First-principles data

formula & symmetry & system & method & volume [A^3/atom] \\
\hline
InAlO3 & P63/mmc & -0.5% biaxial strain in the (0001) plane & PBEsol & 10.9 \\